crystal & symmetry & system & theory & remark & defect formation energy [eV] \\
\hline
ordered HgSe$_{0.5}$Te$_{0.5}$ & R3m & Te$_{Se}^{0}$ defect (site 2 of 2), 32-atom cell, from the pure elements & HSE06 & doubtful: it includes the strain energy of another functional's geometry & 0.05 \\
Ta$_2$Nb$_4$CN$_5$ & P$\bar{6}$m2 & Nb$_{Ta}^{0}$ defect, 48-atom cell, from the pure elements & HSE06 & doubtful: it includes the strain energy of another functional's geometry & 0.03 \\
SrMgIrO$_6$ & P312 & v$_{O}^{0}$ defect, 27-atom cell, from the pure elements & r2SCAN & - & 0.66 \\
V3O7 & Pmmn & neutral V vacancy (8-fold site), 40-atom cell, O-rich & MS1 & doubtful: it includes the strain energy of another functional's geometry & 0.64 \\
Ca$_2$LaSe$_3$ & P$\bar{3}$m1 & Se$_{i}^{0}$ defect, 24-atom cell, from the pure elements & SOGGA & doubtful: it includes the strain energy of another functional's geometry & 0.76 \\
In$_4$Al$_3$P$_6$As & R3m & P$_{In}^{0}$ defect (site 2 of 4), 42-atom cell, from the pure elements & PBEsol & - & 2.10 \\
Y$_2$PtNiC & P4/mmm & v$_{Ni}^{0}$ defect, 30-atom cell, from the pure elements & r2SCAN & - & 3.07 \\
AuCoS2 & P2/c & neutral S-on-Au antisite, 32-atom cell, from the pure elements & PBEsol & - & 0.51 \\